{"formula": "PtPdGeSi", "sg": "Pmn21", "xc": "MACE-MPA-0 (machine-learned potential)", "remark": "without LO-TO splitting", "top zone-centre optical mode [cm⁻¹]": 340}
{"formula": "Ge4 Mo1 V1", "sg": "P2₁/m", "xc": "PET-MAD-S 1.6 (machine-learned potential)", "remark": "without LO-TO splitting", "top zone-centre optical mode [cm⁻¹]": 342}